Computed values

| formula | space group | case | theory | on-site force constant of Cr (softest direction) [eV/Å²] | on-site force constant of Cr (intermediate direction) [eV/Å²] | on-site force constant of Cr (stiffest direction) [eV/Å²] |
|---|---|---|---|---|---|---|
| α-gallium oxide | R3̄c | Cr dopant on a Ga site (Cr_{Ga}), neutral charge state, spin magnetic moment 3 μB | DFT-PBEsol | 21.7 | 23.8 | 23.8 |